Calculated properties

SiO2(101) surface (α-cristobalite) bearing 4.9 OH/nm² as single silanols, reaction Hf-O-H* + TiCl4 → Hf-O-TiCl3* + HCl (next cycle's ligand exchange; following O-H* + HfCl4 → O-HfCl3* + HCl and then O-HfCl3* + H2O → O-HfCl2(OH)* + HCl and then O-HfCl2(OH)* + H2O → O-HfCl(OH)2* + HCl and then O-HfCl(OH)2* + H2O → O-Hf(OH)3* + HCl; the grafted Hf is bonded to one O and one OH of the surface), surface cell area 1.63 nm² / rev-vdW-DF2//r2SCAN+rVV10 (remark: not checked against measurements) / reaction energy at the most stable site found, from separated reactants to separated products -0.31 eV
Rh(C2H4)(CO)2* dissociation into Rh(CO)2* and C2H4* on the Al/Rh-terminated RhAl(110) surface / rev-vdW-DF2 (remark: this method puts whole depositions too far uphill) / reaction energy for separately adsorbed reactants and products -0.14 eV
amorphous HfO2 with 6.7×10¹⁴ OH/cm², reaction O-H* + Ru(tmm)(CO)3 → O-Ru(CO)3(tmm·H)* (Ru(tmm)(CO)3 = tricarbonyl(trimethylenemethane)ruthenium) at a full inhibitor layer of butylphosphonic acid (bound by BuPO3H2 + OH* → PC4H10O3* + H2O; 3.3 per nm²), 1.19 nm² surface unit cell / HSE06-D3(BJ)//r2SCAN+rVV10 (remark: not checked against measurements; one patch of a glass that a learned potential made) / ΔE_rxn (separated reactants → adsorbed products) 0.71 eV
Cl-covered W(110) (5.3 Cl atoms per nm² on the terrace), etch step *WOCl2 + *Cl → WOCl3(g) (the W is an adatom, and takes Cl from the terrace), surface unit cell of 1.13 nm² / RPBE//r2SCAN+rVV10 (remark: not checked against measurements; the open-shell product is less sure) / overall reaction energy to the desorbed products 2.57 eV / product desorption energy 2.14 eV / desorption energy of the gas-phase product from its most stable adsorbed configuration found 2.60 eV
RuHCl3* + H* → RuCl3* + H2* on Ru(0001) / rev-vdW-DF2 (remark: this method puts whole depositions too far uphill) / reaction energy for separately adsorbed reactants and products 0.89 eV
H dissociation step SiH3OC(CH3)(CHC(CH3)(O))(ad) → SiH2OC(CH3)(CHC(CH3)(O))(ad) + H(ad) on the Si-terminated IrSi(011) slab (bulk cell with b < a < c) / r2SCAN+rVV10//rev-vdW-DF2 (remark: not checked against measurements; a lower, chelated state may have been missed) / reaction energy for separately adsorbed reactants and products -2.41 eV
IrF6* + H* → IrF5* + HF* on Ir(211) / rev-vdW-DF2 (remark: this method puts whole depositions too far uphill) / reaction energy for separately adsorbed reactants and products -0.71 eV
the reaction CH2NH2* → CH2NH* + H* on Al/Sc-terminated Al3Sc(111) / optB88-vdW//rev-vdW-DF2 (remark: not checked against measurements) / reaction energy for separately adsorbed reactants and products -0.63 eV
reaction CN* → C* + N* on Si-terminated CoSi2(111) precovered with 16.1 Si per nm², 1.12 nm² surface supercell / r2SCAN+rVV10//rev-vdW-DF2 (remark: not checked against measurements; the surface itself rearranges; the products may have a lower form, or attract) / reaction energy for separately adsorbed reactants and products 1.40 eV
the reaction Al(CH3)2F* → Al(CH3)2* + F* on Mo(321) / rev-vdW-DF2 (remark: this method puts whole depositions too far uphill) / reaction energy for separately adsorbed reactants and products -0.28 eV
hydroxylated monoclinic ZrO2(-111), with 4.5 bridging OH per nm², reaction [C2H5O]* + HfCl4 → Cl* + [C2H5O]HfCl3* at a full inhibitor layer of ethanol (bound by EtOH + OH* → C2H5O* + H2O; 4.5 per nm²), 1.33 nm² cell / HSE06-D3(BJ)//r2SCAN+rVV10 (remark: not checked against measurements; in the adsorbed product the ligand only bridges to the surface; other bonds change too) / ΔE_rxn (separated reactants → adsorbed products) -2.88 eV
pristine TiN(100), reaction MoO2Cl2 → MoO2Cl* + Cl*, 1.16 nm² surface unit cell / r2SCAN+rVV10 (remark: not checked against measurements) / ΔE_rxn (separated reactants → adsorbed products) -4.26 eV